Calculations on tetragonal KVCl4 (space group I4_1/amd, no. 141) with r2SCAN+U+rVV10 yield a me* (DOS) of 5.9 m0, a 300 K effective density of conduction-band states NC of 3.6e+20 cm^-3, a ΔE to next CB (same spin) of 0.00 eV, an energy of the opposite-spin conduction band minimum above the CBM of 0.93 eV, a hole eff. mass of 11 m0 and a density-of-states mass md* for holes of 7.6 m0.